Calculated properties

formula  space group  system  functional  remark  electronic density of states near the Fermi level (within about 0.2 eV) [states/eV per atom]
Ti₂Ru₃Al₃  P4̄m2  -  rev-vdW-DF2  -  0.497
Nb6AlSb  Pm-3  -  DFT-PBE  -  1.391
W2MoGe3Si3  Cm  +1.5% biaxial strain in the (001) plane  DFT-PBE  doubtful  0.160
TiNbAl₆  C2/m  -  DFT-r2SCAN  -  0.315